r²SCAN predicts that K₄P₂S₆ (C2/m, #12) has a density of 1.82 g/cm³ and a cohesive energy of 3.37 eV/atom.
r²SCAN predicts that palladium monohydride (PdH) (R3m, #160) has a logarithmic mean energy of the phonons that couple of 30.2 meV, a London penetration depth without defects in r2SCAN of 44 nm, a coherence length without defects in r2SCAN of 14 nm, a spread of the superconducting gap over the Fermi surface in r2SCAN of 52 % and a product of λ and the phonons' mean square energy in r2SCAN of 2061 meV².
PET-OMAD, anharmonic (SCPH) (on a structure that the potential relaxed and DFT didn't) predicts that CsCd₄P₃ (P4/mmm, #123) (temperature: 300) has a lowest static frequency in the superlattice at 300 K by SCPH in a learned potential of 16 cm⁻¹, a static frequency of the softest mode that doubles the cell at 300 K by SCPH in a learned potential of 16 cm⁻¹, a static frequency of the lowest optical mode at Γ, if it's polar, at 300 K by SCPH in a learned potential of 38 cm⁻¹, an anharmonicity σ at 300 K by SCPH in a learned potential of 0.36, a vibrational free energy at 300 K by SCPH in a learned potential of -52.6 meV per atom and a temperature from which it is stable by SCPH in a learned potential of 0.0 K.
r2SCAN+U, averaged at 300 K gives 3R-silver iron oxide a mean hole mass of 1.76 mₑ.
r2SCAN+rVV10 gives Cs₃LiAg₂Te₃ (Cmcm, #63) a lowest optical vibration at Γ of 35 cm⁻¹ and a highest vibration at Γ, with the longitudinal shift of 348 cm⁻¹.
r²SCAN gives ZrPdSi (Pnma) a root-mean-square Fermi velocity of 3.34 10⁵ m/s and a ratio of the highest to the lowest plasma frequency of 1.31.
GW (G0W0 from r2SCAN) predicts that Na₅H(OH)₄ (C2, #5) has a calculated band gap of 7.17 eV.
r²SCAN predicts that disodium tetrafluoroberyllate (Na₂BeF₄) (Fddd, #70) has a density of 2.64 g/cm³, an energy above competing phases of 6 meV/atom and a cohesive energy of 4.60 eV/atom. Experimentally, Na2BeF4 (Pnma) has a density of 2.47 g/cm³.